Formula & Space group & Theory & Remark & Formation energy [eV per atom] \\
\hline
EuNi2As2 & I4/mmm & DFT-PBE & - & -0.75 \\
WMo2VTe8 & Pm & SevenNet-l3i5 (machine-learned potential) & doubtful: it includes the strain energy of another functional's geometry & -0.24 \\